Crystal & Symmetry & System & Functional & Remark & Result \\
\hline
wurtzite AlN & P63mc & O on N's site next to interstitial H, charge +1, spin 1/2, about Cs symmetry, nucleus: N with 4 Al at 1.89 to 1.92 Å and 1 H at 2.14 Å, 2.14 Å from the atom with the most spin & r2SCAN on HSE06 geometries & this charge is never the stable one & quadrupole coupling eQVzz/h of ¹⁴N 0.20 MHz; net spin on the atom (in its Voronoi cell) 0.052 electrons \\
β-silicon nitride & P6$_3$/m, hexagonal & H$_{\mathrm{i}}$–V$_{\mathrm{N}}$ pair, charge -3, spin 1/2, on the N site with 3 Si at a mean 1.74 Å, about Cs symmetry, nucleus: N with 3 Si at 1.68 to 1.96 Å, 1.96 Å from the atom with the most spin, mean of 2 alike & r2SCAN on HSE06 geometries & - & quadrupole coupling eQVzz/h of ¹⁴N -1.96 MHz; net spin on the atom (in its Voronoi cell) 0.023 electrons \\
alpha-gallium nitride & - & Ga$_{\mathrm{N}}$ center, charge 0, spin 1, about C3v symmetry, nucleus: N with 4 Ga at 1.93 to 1.97 Å, 3.25 Å from the atom with the most spin, mean of 6 alike & r2SCAN on HSE06 geometries & - & quadrupole coupling eQVzz/h of ¹⁴N 0.38 MHz; net spin on the atom (in its Voronoi cell) 0.077 electrons \\
bixbyite indium oxide & - & Si$_{\mathrm{In}}$–N$_{\mathrm{O}}$ pair, charge +1, spin 1/2, on the In site with 6 O at a mean 2.19 Å, about C1 symmetry, nucleus: N with 3 In at 2.08 to 2.14 Å, part of the defect and with the most spin & r2SCAN on HSE06 geometries & this charge is never the stable one & quadrupole coupling eQVzz/h of ¹⁴N 4.25 MHz; net spin on the atom (in its Voronoi cell) 0.898 electrons \\
sinoite (disilicon dinitride oxide) & - & V$_{\mathrm{Si}}$–F$_{\mathrm{O}}$ pair, charge -2, spin 1/2, about C1 symmetry, nucleus: N with 2 Si at 1.62 Å, 3.11 Å from the atom with the most spin & HSE06 & the sign means little, as η is near 1 & quadrupole coupling eQVzz/h of ¹⁴N -0.99 MHz; field-gradient asymmetry η 0.98 \\
BN & F-43m & C on B's site, charge 0, spin 1/2, about C3v symmetry, nucleus: N with 1 C at 1.46 Å and 3 B at 1.56 to 1.60 Å, 1.46 Å from the atom with the most spin, mean of 3 alike & r2SCAN on HSE06 geometries & this charge is never the stable one & quadrupole coupling eQVzz/h of ¹⁴N 2.39 MHz; net spin on the atom (in its Voronoi cell) 0.002 electrons \\
alpha-Al2O3 & R-3c & C on Al's site next to N on O's site, charge -1, spin 1/2, about C1 symmetry, nucleus: N with 1 C at 1.38 Å and 3 Al at 1.90 to 2.01 Å, part of the defect, 1.38 Å from the atom with the most spin & r2SCAN on HSE06 geometries & this charge is never the stable one & quadrupole coupling eQVzz/h of ¹⁴N 3.46 MHz; net spin on the atom (in its Voronoi cell) 0.086 electrons \\